Simulation summary

At the DFT (r2SCAN) level, Hf₂KLaO₆ in R3, rhombohedral shows a theoretical density of 7.61 g cm⁻³ and a cohesive energy of 6.97 eV per atom. According to DFT (PBEsol), CdRbScSe₃ in Cmcm, orthorhombic has a net magnetization of 0.0 μ_B/atom.